crystal	system	method	remark	thermochemical threshold at 0 K [eV]
the gas-phase ion-pair formation e⁻ + PO(OMe) → P(OMe)⁺ + O⁻ + e⁻	-	B2GP-PLYP-D3(BJ)//ωB97X-D3(BJ)	not checked against measurements	13.53
EI fragmentation pathway BaS + e⁻ → Ba⁺ + S + 2e⁻ (gas phase)	-	B2GP-PLYP-D3(BJ)//ωB97X-D3(BJ)	not checked against measurements	9.55
the gas-phase dissociative electron attachment e⁻ + Si(OMe)3(O2CH) → Si(OMe)2(O2CH)⁻ (rearranged) + OCH3	-	r²SCAN-D4//ωB97X-D3(BJ)	not checked against measurements	3.11
process CF3CHFCHF2(g) + e⁻ → CHF2CHCF3⁺(g, rearranged) + F(g) + 2e⁻	parent molecule: 1,1,1,2,3,3-hexafluoropropane	r²SCAN-D4//ωB97X-D3(BJ)	-	13.63
gas-phase dissociative electron attachment e⁻ + 1,2,4,5-C6H2F4 → C6H2F3⁻ (SMILES Fc1[c]cc(F)c(F)c1) + F	parent molecule: 1,2,4,5-tetrafluorobenzene	ωB97M-V//ωB97X-D3(BJ)	not checked against measurements	3.16
gas-phase ion-pair formation e⁻ + EtSH → CH2SH⁺ + CH3⁻ + e⁻	parent molecule: ethanethiol	CCSD(T)//ωB97X-D3(BJ)	not checked against measurements	10.99
gas-phase dissociative electron attachment e⁻ + SiCl2(NMe2)2 → SiCl2(NMe2) + NMe2⁻	-	PBE0-D3(BJ)//ωB97X-D3(BJ)	not checked against measurements	3.56
the gas-phase dissociative electron attachment e⁻ + TeOF4 → TeOF3 + F⁻	-	PBE0-D3(BJ)//ωB97X-D3(BJ)	not checked against measurements	-0.27
e + CuCl(C2H4) → C2H4 + CuCl+ + 2e (dissociative ionization, gas phase)	-	ωB97M-V//ωB97X-D3(BJ)	not checked against measurements	11.61
loss of O⁻ from RuOBr2 on gas-phase electron attachment to leave neutral RuBr2	-	ωB97M-V//ωB97X-D3(BJ)	not checked against measurements; unsure, as CCSD(T) disagrees; a ground state's spin is unsure	2.62
gas-phase dissociative electron attachment e⁻ + MoO2Me → Mo(O)Me⁻ + O	-	r²SCAN-D4//ωB97X-D3(BJ)	not checked against measurements; a ground state's spin is unsure	5.89
gas-phase dissociative electron attachment e⁻ + ZnMe(O2CH) → Zn(O2CH) + CH3⁻	-	B2GP-PLYP-D3(BJ)//ωB97X-D3(BJ)	not checked against measurements	3.11